r2SCAN+rVV10 predicts that the band of the antisymmetric C-H stretch of CH3 bonded to C (4 modes per cell) at the reacting site after the step O-H* + Ru(EtCp)(dmpd) → O-Ru(dmpd)* + EtCpH (dmpd = 2,4-dimethylpentadienyl) on OH-terminated α-cristobalite SiO2(101) with 4.9 single Si-OH groups per nm² (computational cell 1.6 nm² in area) (remark: such values missed their lab check in r2SCAN+rVV10; the product may have lower forms) has a harmonic wavenumber of the band's lowest mode of 3078 cm-1 and a harmonic wavenumber of the band's highest mode of 3110 cm-1.